Calculated properties

| crystal | symmetry | theory | largest lasting moment of a d shell in the paramagnet [μB] | largest instantaneous moment of a d shell [μB] | mass enhancement of the quasiparticles |
|---|---|---|---|---|---|
| VW2N3 | P-62c, hexagonal | PBEsol+DMFT | 0.244 | 1.741 | 1.176 |